DFT results

| Formula | Case | Functional | Remark | Result |
|---|---|---|---|---|
| regular Si-O bond near the a-Al2O3/a-SiO2 interface | 0.4 Å into the amorphous Al2O3 from interface 1, total charge 0, reaction: Si-O + H2 → Si-H + H-O | RPBE | one path at one site in one model; more than one step, with one saddle converged; not checked against measurements | energy of the transition state with respect to the neutral site plus free H2 3.10 eV |
| O vacancy near the interface of orthorhombic HfO2(100) on amorphous SiO2 | 5.8 Å into the orthorhombic HfO2 from interface 1, total charge 0, reaction: among the atoms of the O vacancy + H2, a step that breaks Hf-H and forms Hf-H and Hf-H | r2SCAN+rVV10 | one path at one site in one model; a more direct path may be much lower; a doubtful saddle; no saddle lies above both ends; not checked against measurements | energy of the transition state with respect to the neutral site plus free H2 -0.56 eV |
| an O vacancy near the interface of nitrided SiO2 on the polar faces of 4H-SiC | 0.6 Å into the amorphous SiO2 from interface 2, the C face, (000-1), of 4H-SiC against nitrided SiO2, total charge 0, reaction: Si-C + H2 → Si-H + H-C | HISS | one path at one site in one model; not checked against measurements | energy of the transition state with respect to the neutral site plus free H2 2.47 eV; FS energy referenced to the separated reactants, neutral site and gas-phase H2 -0.32 eV |